Simulation summary

crystal & case & functional & remark & length of the Cu–H bond [Å] & shortest Cu-Cu bond distance [Å] & largest bonded Cu–Cu distance [Å] & d(Cu–Si_ads) [Å] \\
\hline
bare Cu(111) surface & surface Cu atom (bonded to H and 9 Cu, and to Si of the adsorbate; level with the adsorbate-free surface's top heavy atom; one of 3 alike) beside intact adsorbed Si3H8, coverage = 1.14/nm2 & r²SCAN+rVV10 & partly dissociated, with a bond stretched by over 18% & 1.67 & 2.46 & 2.57 & 2.35 \\